Computed values

When rock-salt UAs is calculated with PBEsol+SOC, the D(E) averaged from about 0.2 eV below to about 0.2 eV above E<sub>F</sub> is 3.224 states/eV per atom, the largest single-site spin moment (m<sub>max</sub>) is 1.562 Bohr magnetons, the maximum absolute site-resolved orbital moment m<sub>orb</sub> is 2.396 Bohr magnetons and the relative energy E<sub>rel</sub> (reference: Pm-3m structure) is -150.7 meV per atom. Experimentally, UAs (Fm-3m) has an ordered moment of 1.89 μB (for U).
When Mn<sub>4</sub>Co<sub>2</sub>GaSi (P-4m2, No. 115) is calculated with PBEsol (remark: doubtful), the cell volume per atom is 11.0 Å^3/atom.
We ran HSE06 on CuGa<sub>4</sub>MnSe<sub>8</sub> (R3m, No. 160) and found that its cell volume per atom is 21.7 Å^3/atom.
We ran GFN1-xTB (tight binding) on AgCu<sub>7</sub> (Fm-3m, No. 225) and found that its polycrystalline longitudinal sound velocity is 3.780 km/s, its polycrystalline shear wave velocity is 1.696 km/s and its Debye temperature from elastic wave velocities is 233.3 K.